First-principles data

Within ωB97M-V/SMD//B3LYP-D4, TS3 for Si-Ge bond rupture by H2O with NH3 assistance in SiH(GeH3)(OH)-GeH3, a cluster representing SiGe, in water (3 further explicit waters, etchant at 1 mol/L, associative path; at this point: H transfer) is found to have an intrinsic atomic orbital partial charge on the central silicon atom of 1.23 e and a leaving Ge atom charge (IAO) of -0.10 e.
Within ωB97M-V/SMD//B3LYP-D4, the second intermediate in the aqueous oxidation of the Si-Ge bond of Si(OH)3-GeH3 (a cluster model of SiGe) by H2O2 with F⁻ (3 further explicit waters, etchant at 1 mol/L, its parts already together, multistep oxidation; at this point: with the bond broken and a new group on the center) is found to have an intrinsic atomic orbital partial charge on the central silicon atom of 2.00 e, a leaving Ge atom charge (IAO) of -0.36 e and a WBI(Si–F, new bond) of 0.61.
Within ωB97M-V/SMD//B3LYP-D4, the second intermediate in the aqueous oxidation of the Si-Sb bond of SiH2(OH)-SbH2 (a cluster model of antimony-doped silicon) by H2O2 with F⁻ (3 further explicit waters, etchant at 1 mol/L, its parts already together, multistep oxidation; at this point: with the bond broken and a new group on the center) is found to have an intrinsic atomic orbital partial charge on the central silicon atom of 1.38 e and a leaving Sb atom charge (IAO) of -0.54 e.
the fourth transition state in the aqueous cleavage of the Si-Si bond of SiH2(SiH3)-SiH3 (a cluster model of silicon) by F⁻ (6 further explicit waters, etchant at 1 mol/L, associative path; at this point: 2 H transfers) was studied in ωB97M-V/SMD//B3LYP-D4, where its intrinsic atomic orbital partial charge on the central silicon atom equals 0.89 e and its leaving Si atom charge (IAO) equals 0.04 e.
Within ωB97M-V/SMD//B3LYP-D4, transition state 3 for the F⁻-mediated scission of the Si–Ge bond in Si(GeH3)(OH)2–GeH3 (model cluster for SiGe) in water (2 further explicit waters, etchant at 1 mol/L, associative path; at this point: H transfer) is found to have an intrinsic atomic orbital partial charge on the central silicon atom of 1.62 e and a leaving Ge atom charge (IAO) of -0.12 e.
the second intermediate in the aqueous cleavage of the Si-Ge bond of SiH(GeH3)(OH)-GeH3 (a cluster model of SiGe) by NH2O⁻ (3 further explicit waters, etchant at 1 mol/L, associative path; at this point: with the bond broken and a new group on the center) was studied in ωB97M-V/SMD//B3LYP-D4, where its intrinsic atomic orbital partial charge on the central silicon atom equals 1.24 e and its leaving Ge atom charge (IAO) equals -0.36 e.